First-principles data

We ran DFT-r2SCAN on Mg₂Sc₂Ni (I4/mmm) (-2% biaxial strain in the (001) plane) and found that its lattice parameter a is 3.142 Å, its unit-cell parameter c is 20.23 Å, its crystallographic density Dx is 3.280 g/cm^3, its mean nearest-neighbour distance is 2.878 Å, its d_min(Ni–first shell) is 2.702 Å and its maximum distance from Ni to its first-shell neighbors is 2.702 Å.